First-principles data

Compound & Space group & Case & Theory & Result \\
\hline
HfAu & P4/nmm & - & PBE & volume 19.7 Å³/atom \\
CsSiHS & P2$_1$/m & - & r2SCAN+rVV10 & density 3.17 g/cm³; energy above competing phases 25 meV/atom; cohesive energy 3.53 eV/atom \\
InOF & Pbcm & - & HSE06 & calculated band gap 2.82 eV \\
GaN: GaN with 1 C added and 2 N removed, in charge state −1, structure 8e8b14 & - & - & our DFT code (PBEsol) & energy from the start 0.00 eV \\
(001) CsAcOs$_4$P$_4$ surface & P4/mmm & same orientation, cut at a different position & PBE & surface energy 0.48 J/m2 \\
CaAl2ThO6 & Pmc21 & - & r2SCAN & formation energy -3.55 eV/atom \\
thallium bismuth telluride & R$\bar{3}$m & - & r2SCAN & formation energy -0.36 eV/atom \\
homoepitaxial growth of Pd on Pd(100) at 325 K with a flux of 0.01 ML s⁻¹ & - & - & VASP (PBE) & terrace barrier 0.737 eV; descent barrier 0.901 eV; log10 of the islands per cm² 13.03; seed left bare at 1 ML 29.6 %; atoms swapped into the seed 0.0 % \\
ATS-type BPO4 at 330 K and 3 bar & - & - & PBE-D3(BJ) & energy above the quartz form 2.84 kJ/mol per T \\
Sr$_2$PtH$_6$ & Cmce & - & r2SCAN & formation energy -0.67 eV/atom \\
LaIrGe & I4$_1$md & - & r2SCAN+rVV10 & net magnetic moment 0.00 μB/atom \\
Er3Cu4Ge4 & Immm & - & r2SCAN & density 9.28 g/cm³; energy above competing phases -34 meV/atom; states at Fermi level 0.19 per eV per atom \\